Computed values

Formula  Symmetry  Method  Volume [Å³ per atom]
K2Cd3Pb  P63/mmc  r2SCAN  30